PBEsol+SOC predicts that Co3Ni5 (space group P4/mmm) has a magnetic moment of 1.02 μB/atom.
DFT (PBEsol) gives Cu2RhCo4Ni (space group P4/mmm) a lowest optical phonon at the zone centre (negative if imaginary) of 125.1 cm⁻¹.
optB88-vdW predicts that LaIrIn2 (space group Cmcm) has a theoretical band gap of 0.00 eV.
hybrid DFT (HSE06) gives Sc2FeAl4Sn2 (space group I4/mmm) a volume of 18.7 Å³/atom.
BLYP gives Ge2Se5 (space group C2/m) a theoretical smallest direct gap of 0.992 eV.
DFT (r2SCAN) predicts that LaBi2O4Cl (space group P4/mmm) (ε_biax = +0.5% in the (001) plane) has an onset of strong absorption (10 per μm) of 3.784 eV, a reflectance at 589 nm of 18.00 %, a refractive index at 589 nm of 2.473, an extinction coefficient at 589 nm of 0.039, a refractive index at 193 nm of 2.501 and an extinction coefficient at 193 nm of 1.810.
PET-MAD-S 1.6 (machine-learned potential) predicts that wurtzite MgTe (space group P63mc) has a bulk modulus of 35 GPa.
DFT (PBEsol) predicts that In3Ga3NP4As (space group P1) (ε_biax = -1.5% in the (010) plane) has an energy relative to the unstrained cell of 4.463 meV/atom and a mean in-plane stress, positive in tension of -2.266 GPa.
DFT (LDA) gives CuGe2P3 (space group Imm2) a volume of 18.5 Å³/atom.
SevenNet-l3i5+D3(BJ) (machine-learned potential) gives ordered Hg0.75Zn0.25S0.5Te0.5 (space group P3m1) (ε_biax = -2.4% in the (0001) plane) an energy relative to the unstrained cell of 6.912 meV/atom and a mean in-plane stress, positive in tension of -1.615 GPa.
DFT (PBEsol) predicts that La6LuGaO (space group F-43m) has a density of states within about 0.2 eV of the Fermi level of 1.317 states/eV per atom.
DFT (r2SCAN) predicts that LaAg2Al2 (space group I4/mmm) has a density of states within about 0.2 eV of the Fermi level of 0.555 states/eV per atom.
hybrid DFT (HSE06) predicts that Sn3Sb6Te11Se (space group Cm) has a theoretical smallest direct gap of 0.516 eV.
hybrid DFT (HSE06) predicts that In4N2PAs (space group Pmm2) (at 1.5 GPa) has a theoretical band gap of 0.00 eV.
hybrid DFT (HSE06) gives TiSnPtS6 (space group P3m1) (ε_biax = -0.8% in the (0001) plane) a theoretical band gap of 1.00 eV.
hybrid DFT (HSE06) gives Zr3TiSb2As2 (space group P-3m1) (P3m1 order with 5% unlike pairs) (remark: doubtful: a label or description may not fit the structure that was computed) a density of states within about 0.4 eV of the Fermi level of 0.280 states/eV per atom.